{"compound": "Sc₂SbS", "space_group": "Pnma, #62", "method": "the RPA on formation and cohesion (on r²SCAN's orbitals)", "formation energy by the RPA [eV per atom]": -1.57, "cohesive energy by the RPA [eV per atom]": 4.91}
{"compound": "monoclinic Nb6C5", "space_group": "C2/m", "method": "the RPA on formation and cohesion (on r²SCAN's orbitals)", "formation energy by the RPA [eV per atom]": -0.72, "cohesive energy by the RPA [eV per atom]": 7.74}